First-principles data

A periodically ordered alloy containing 1 C_Si per 8 Si lattice sites in Si (Fd-3m, no. 227) (neutral Si7C supercell, space group P-43m, (111)[11-2] shear, all other stress components relaxed) was studied in PBEsol (remark: not checked against measurements; earlier instabilities weren't tested), where its ideal shear strength (first peak of the true stress) equals 5.78 GPa, its engineering shear strain at the peak stress equals 21 % and its change in the ideal shear strength from the pure host's equals -13.7 %.